crystal & symmetry & case & method & remark & result \\
\hline
reaction SiH* → H* + Si* on Si-terminated Mo3Si(110) precovered with 8.9 C per nm² & - & in-plane cell area 1.35 nm² & harmonic transition-state theory on r2SCAN+rVV10//rev-vdW-DF2 & the same calculation in rev-vdW-DF2 missed its lab check on clean surfaces' barriers; the surface itself rearranges; the layer rearranges into a higher form than its reference, and a lower one may exist; the barrier may be far too high, as the path may not begin at the reactant's lowest pose; may include a further rebuilding of the surface & decadic logarithm of the forward rate coefficient in s⁻¹ at 200 °C 4.7; decadic logarithm of the forward rate coefficient in s⁻¹ at 300 °C 6.2; decadic logarithm of the forward rate coefficient in s⁻¹ at 400 °C 7.2 \\
Hf(HBr)(NH)Br* → Hf(NH)Br* + HBr* on Hf/N-terminated HfN(100) & - & - & harmonic transition-state theory on RPBE//rev-vdW-DF2 & freeing the products takes more than this barrier; a reactant or product has no intact minimum; further bonds break past the saddle & decadic logarithm of the forward rate coefficient in s⁻¹ at 200 °C 11.7; decadic logarithm of the forward rate coefficient in s⁻¹ at 300 °C 11.8; decadic logarithm of the forward rate coefficient in s⁻¹ at 400 °C 11.9 \\
SiO2 on Si(001) (model 3) & - & Si atom (bonded to 1 H at 1.47 Å and 3 Si at 2.32 to 2.33 Å; bonded to the added H; 2.1 Å into the Si from the interface) at a Si vacancy with added 3 H (charge -1; 3.3 Å into the Si from the interface) in a stack & r2SCAN ΔSCF on HSE06 geometries & atoms' shifts narrowly missed their lab check; one small model of the interface; the frozen core made Si's shifts 12% too large in test molecules & ΔBE(Si 2p) vs. the interior mean of defect-free Si -0.53 eV \\
SiMe4 adsorbed on a free monolayer of WS2 & - & coverage 0.72 per nm², intact & r2SCAN+rVV10 & - & Bader charge on the adsorbate (net, positive for electron loss) 0.00 e; ΔE$_{vac}$ on adsorption -0.04 eV \\
amorphous indium gallium zinc oxide with an atomic ratio of In:Ga:Zn = 2:1:1 & - & O atom (bonded to 2 In and 1 Ga; to 3 In and 1 Ga without the defect; 2.74 Å from the defect) at an O vacancy holding one H (charge -1; as H on metal; the missing O was bonded to 3 In and 1 Zn; nearest metals In at 1.8 Å, In at 2.1 Å, Zn at 2.2 Å, In at 2.3 Å and Ga at 3.2 Å) & r2SCAN & such values missed their lab check; a learned potential made the glass; it may ionize in a larger cell; metals trap two of the electrons, and in HSE06 such forms are almost never as stable as charge +1 & oxygen-17 quadrupolar coupling C_Q 4.77 MHz; electric-field-gradient (EFG) asymmetry η 0.64 \\
aqueous Si-O scission with HF as the etching species (SiF$_3$-OSi(OH)$_3$ cluster for SiO$_2$) & - & 2 extra explicit H2O, [etchant] = 1 M, associative pathway & r2SCAN-D4/SMD//B3LYP-D4 & this method missed its lab check & ΔG‡ at 25 °C (maximum rise in G from the reactants or any prior minimum) 38.1 kJ/mol; log₁₀(k$_{TST}$/s⁻¹) per bond (25 °C, [etchant] = 1 M) 6.1 \\
gas-phase ligand exchange Rh(EtCp)(chd) + Al(CH3)3 → Rh(CH3)(chd) + Al(EtCp)(CH3)2 & - & chd: 1,3-cyclohexadiene & PW6B95-D3(BJ)//ωB97X-D3(BJ) & not checked against measurements & enthalpy of reaction at 298 K 177.0 kJ/mol \\
an As vacancy near the interface of Al2O3 on In0.5Ga0.5As(110) & - & 5.0 Å into the In0.5Ga0.5As from interface 1, the upper (110) face of In0.5Ga0.5As against Al2O3, at a site bonded to 2 Ga + 2 In & HSE06 & one site in one model; a metastable level; includes a wider rearrangement of the stack; this method missed its lab check; includes rebonding & mass-weighted displacement ΔQ between charge states 0 and -1 14.7 amu^½ Å \\
anatase (TiO$_2$) & - & point defect v$_\text{Ti}$, N↑ − N↓ equivalent to 1 μB at q = -1 and 0 μB at q = -2, higher-lying local minimum at q = -2 & HSE06 & one charge is never the lowest (negative U); the host also self-traps holes; such energies were too low in their lab check & vertical optical emission energy, defect to valence band, charge -2 before capture 0.79 eV \\
MgO & Fm-3m & Mn on Mg's site, charge +2, spin 3/2, about Oh symmetry, nucleus: Mn with 6 O at 1.93 Å, part of the defect and with the most spin & PBEsol on HSE06 geometries & - & integrated spin magnetization in the atom's Voronoi volume 2.736 electrons \\
otherwise Cl-passivated Ge(001)-(2×1) surface & - & band of the antisymmetric Si-H stretch of SiH3 bonded to Ge (2 modes per cell) at the reacting site after the step SiH4(g) → SiH3* + H* (at the two atoms of one dimer (bare Ge and bare Ge)), in-plane cell area of 2.6 nm² & PBEsol & not checked against measurements; the product may have lower forms; rough, from few k-points & total in-plane IR intensity per cell (both components added) 84 km/mol \\
amorphous indium gallium zinc oxide with an atomic ratio of In:Ga:Zn = 10:1:1 & - & O atom (bonded to 2 In and 1 Ga at 1.86 to 2.10 Å), sample 7, generated by quenching, no defect introduced & r2SCAN & such values missed their lab check; a learned potential made the glass & oxygen-17 quadrupolar coupling C_Q 5.40 MHz; electric-field-gradient (EFG) asymmetry η 0.61 \\
cubic RuAl & Pm$\bar{3}$m, no. 221 & random distribution of Zr on the Al sublattice, 11.8 defects per 100 lattice sites, i.e. 24% of the Al sublattice, static lattice, directionally averaged & LDA + Kubo-Greenwood on PBEsol geometries & - & residual resistivity ρ$_0$ 47.9 uOhm cm; residual resistivity per unit defect concentration 4.1 μΩ cm per % of sites \\
amorphous indium gallium zinc oxide with an atomic ratio of In:Ga:Zn = 4:1:1 & - & In atom (bonded to 5 O; 3.58 Å from the defect) at interstitial H (charge -1; as a hydroxyl; nearest metals Ga at 2.5 Å, Ga at 2.5 Å, In at 2.6 Å, In at 2.7 Å and In at 2.8 Å) & r2SCAN & not checked against measurements; a learned potential made the glass; the structure isn't a minimum in HSE06; metals trap two of the electrons, and in HSE06 such forms are almost never as stable as charge +1; without the cell's charged background, about 0.2 eV higher per unit of positive charge; with the core hole its sign may differ & In 1s binding energy shift in the initial-state approximation, relative to the In mean in the pristine film 0.10 eV; In 1s BE shift (initial state only, same atom, defective minus pristine) 0.11 eV \\
the gas-phase protolysis SiH(N(CH3)2)3 + HBr → SiHBr(N(CH3)2)2 + HN(CH3)2 & - & - & transition-state theory with Eckart tunneling on PW6B95-D3(BJ)//ωB97X-D3(BJ) & the same calculation in ωB97M-V missed its lab check on rates; overstated, as the saddle lies below the reactants & common logarithm of the high-pressure limiting rate coefficient in cm³ molecule⁻¹ s⁻¹ at 100 °C -11.5; common logarithm of the high-pressure limiting rate coefficient in cm³ molecule⁻¹ s⁻¹ at 200 °C -12.0; common logarithm of the high-pressure limiting rate coefficient in cm³ molecule⁻¹ s⁻¹ at 300 °C -12.4; common logarithm of the high-pressure limiting rate coefficient in cm³ molecule⁻¹ s⁻¹ at 400 °C -12.6 \\
amorphous indium gallium zinc oxide with an atomic ratio of In:Ga:Zn = 1:4:1 & - & O atom (neighbours Zn at 1.95 Å (which has 5 O), Zn at 1.97 Å (4 O), Zn at 2.09 Å (4 O), In at 2.12 Å (5 O)), no defects, quench #4, broadening = 1 eV, energy calibrated to expt. ZnO peak & r2SCAN with half a core hole & such values missed their lab check; a learned potential made the glass & X-ray absorption onset E$_{onset}$ at the O K edge (0.25 Mb criterion) 531.70 eV; O K-edge absorption centroid position in the 528–548 eV window 539.03 eV; O K-edge NEXAFS peak position (1st of 3) 534.1 eV; absorption peak position E$_{peak}$ at the O K edge (peak 2 of 3) 538.0 eV; energy position of peak 3 of 3 in the O K-edge absorption spectrum 543.1 eV \\
α-cristobalite SiO$_2$(101) surface with 4.9 single silanol groups per nm² & - & C atom (in C4H9O2Sb; bonded to H, O and C) of the adsorbed product of the step O-Sb(OEt)2* + H → O-Sb(OEt)(OCHMe)* + H2 (earlier: Sb(OEt)3 binds at O-H and loses OEt as EtOH), surface coverage 0.61 nm⁻² & r2SCAN ΔSCF on r2SCAN+rVV10 geometries & its lab check passed, but had no case like this; the product may have lower forms; less sure, as electrons probably drifted into a level that the hole pulls down; about the mean of a spin-split line & E$_B$(C 1s) (adsorbate-free surface E$_{vac}$ = 0, calibrated to one experimental line) 291.13 eV \\
bare Al(111) & - & band of the Mo-C stretch of C bonded to Mo and O (one mode per cell) at the reacting site after the step Mo(CO)6 → Mo(CO)5* + CO*, 1.1 nm² cell & PBEsol & not checked against measurements; the product may have lower forms & per-cell infrared absorption intensity for light polarized normal to the surface 0.5 km/mol \\
otherwise H-passivated Si(110) surface & - & reaction BCl3(g) → BCl2* + Cl* (dissociative adsorption) at two top atoms that face each other across a trough (bare Si and bare Si), A = 1.25 nm² per surface cell & RPBE//r2SCAN+rVV10 & not checked against measurements & ΔE$_{rxn}$ from the separated reactants to the product -1.43 eV \\
two-step thermal ALD of TiSi$_2$ on Si/Ti-terminated C54-TiSi$_2$(131) (axes a < b < c) (Ti(CH$_3$CH(CH$_3$)O)4 pulse, then Si$_3$H$_8$ pulse) & - & doses: 10 Pa for 2 s then 100 Pa for 10 s, with 5 s purges & a mean-field microkinetic model on optB88-vdW//rev-vdW-DF2 (worse than guessing on published processes) & this model missed its lab check; growth from the precursor alone may be false; the model has no sink for the precursor's carbon, so any that stays limits growth; saturation is unsure, as dense layers rebuild the surface; no growth of TiSi2, with solid SiC favoured; that may be false, as this functional puts deposition too far uphill & net GPC (Si, 400 °C) 0.00 atoms/nm²; net GPC (Ti, 400 °C) 0.00 atoms/nm² \\
cubic C & Fd$\bar{3}$m, no. 227 & N$_\text{C}$-Al$_\text{C}$ complex, charge -1, spin 1/2, about Cs symmetry, nucleus: Al with 1 N at 1.71 Å and 3 C at 1.78 to 1.80 Å, part of the defect, 2.64 Å from the atom with the most spin & DD-PBE0 on HSE06 geometries & - & ²⁷Al C$_Q$ 8.88 MHz; integrated spin magnetization in the atom's Voronoi volume 0.002 electrons \\
zinc blende GaAs & - & point defect Hf$_\text{Ga}$, uncharged, spin magnetic moment 1 μ$_B$ & HSE06 (partly with r2SCAN force constants) + T-matrix and Boltzmann transport & the same calculation in r2SCAN missed its lab check; leaves out scattering by the defect's spin or reorientation; from a small supercell, whose images affect the defect strongly; the force constants are rough & phononic thermal conductivity at 300 K with 1 × 10¹⁷ defects per cubic centimeter 46.1 W/m-K; lattice thermal conductivity κ$_L$ (300 K, 1e18 defects/cm³) 44.9 W/m-K; phononic thermal conductivity at 300 K with 1 × 10¹⁹ defects per cubic centimetre 38.2 W/m-K; lattice heat conductivity for 1 × 10²⁰ defects per cubic centimetre at 300 K 22.4 W/m-K; 300 K lattice thermal conductivity at a defect density of 1E21 cm-3 8.64 W/m-K \\
amorphous indium gallium zinc oxide with an atomic ratio of In:Ga:Zn = 2:1:2 & - & O atom (bonded to 1 In, 2 Ga and 1 Zn at 1.92 to 2.35 Å), sample 5, generated by quenching, no defect introduced & HSE06 on r2SCAN geometries & such values missed their lab check; a learned potential made the glass & oxygen-17 quadrupolar coupling C_Q 2.53 MHz \\
the gas-phase ion-pair formation e⁻ + ScCl2(NMe2) → ScCl2⁻ + NMe2⁺ (rearranged) + e⁻ & - & - & ωB97M-V//ωB97X-D3(BJ) & not checked against measurements & thermochemical threshold E$_{th}$(0 K) 8.01 eV \\
OH/H-terminated AlN(10$\bar{1}$0) (one OH on each surface Al, one H on each surface N) & - & band of the antisymmetric Si-C stretch of CH3 bonded to Si (mixed with the rock of CH3 bonded to Si; 2 modes per cell) at the reacting site after the step O-H* + SiMe3(NMe2) → O-SiMe3* + HNMe2, in-plane cell area of 0.9 nm² & rev-vdW-DF2 & not checked against measurements; the product may have lower forms & per-cell infrared absorption intensity for light polarized normal to the surface 0.0 km/mol \\
gas-phase MoBr$_4$···SiH(CH$_3$)$_3$ adduct formed prior to ligand exchange to MoHBr$_3$ and SiBr(CH$_3$)$_3$ & - & spin multiplicity 3 & ωB97X-D3(BJ) & - & molar entropy at 298 K and 1 bar referenced to the isolated reactants -147.4 J/(mol K); Mo–Si bond length (additional bond between the reactants) 3.32 angstrom; Mayer bond order of the additional Mo–Si bond between the two reactants 0.14; net charge of the first reactant fragment from Hirshfeld population analysis -0.11 e; summed atomic spin populations Σρ_spin of the reactant 1 fragment 1.98 \\
gas-phase adduct of Hf(OH)$_2$I$_2$ with H$_2$O preceding protonolysis to Hf(OH)$_3$I and HI & - & S = 0 & PW6B95-D3(BJ)//ωB97X-D3(BJ) & not checked against measurements & enthalpy at 298 K with respect to the infinitely separated reactants -61.9 kJ/mol \\
tetragonal SrTiO$_3$(001) (SrO termination), clean at the outset, after O→F exchange of 2.5 O per nm² with 2 F per O removed & - & surface area of 1.21 nm² per cell & r2SCAN+rVV10 & from a provisional projection & F-Sr ICOHP (avg.), added F attached to 2 Sr -1.27 eV; average F–Sr ICOBI of added F atoms coordinated to 2 Sr 0.15 \\
(111) facet of In$_2$O$_3$ in the bixbyite structure, hydroxylated to 3.4 bridging OH per nm² & - & surface In atom (bonded to 5 O; 1.3 Å below the adsorbate-free surface's top heavy atom) beside reacted SiMe3Cl (split into C3H9Si (on O) and Cl (on In)), surface coverage 0.56 nm⁻² & r2SCAN+rVV10 & other products may be lower & min. In-O bond distance 2.07 angstrom; maximum bond distance r$_{max}$(In–O) 2.22 angstrom \\
bare Cu(111) & - & surface Cu atom (bonded to 9 Cu, and to Co of the adsorbate; level with the adsorbate-free surface's top heavy atom; one of 3 alike) beside the adsorbed product of the step Co(C5H5)(CO)* → Co(C5H5)* + CO* (earlier: CoCp(CO)2 dissociates at its bond to CO), coverage 1.14 per nm² & RPBE ΔSCF on r2SCAN+rVV10 geometries & its lab check passed, but had no case like this; may be in another magnetic state; the product may have lower forms & Cu 2p3/2 core-level binding energy (CLBE, Fermi-level reference, aligned to one measured peak) 932.62 eV; ΔE$_B$(Cu 2p3/2) relative to the substrate line -0.19 eV \\
bare W(110) slab & - & surface W atom (bonded to H and 10 W, and to C of the adsorbate; level with the adsorbate-free surface's top heavy atom; one of 2 alike) beside the adsorbed product of the step AlMe2(OiPr) → AlMe(OiPr)* + Me*, surface coverage 0.88 nm⁻² & r2SCAN ΔSCF on r2SCAN+rVV10 geometries & its lab check passed, but had no case like this; the product may have lower forms & W 4f7/2 core-level binding energy (CLBE, Fermi-level reference, aligned to one measured peak) 31.24 eV; ΔE$_B$(W 4f7/2) relative to the substrate line -0.15 eV; W 4f7/2 BE shift from the substrate line (initial-state part only) 0.01 eV; W 4f7/2 core-level shift from the substrate line (final-state part only) -0.16 eV \\
O vacancy with added H and F near the interface of orthorhombic Hf0.5Zr0.5O2(100) on amorphous SiO2 & - & depth into orthorhombic Hf$_{0.5}$Zr$_{0.5}$O$_2$ from interface 1: 0.7 Å & HSE06 & one site in one model & total spin magnetisation in charge state -1 1 μB; maximum Hirshfeld spin moment on a single atom (Zr), charge state -1 0.48 μB \\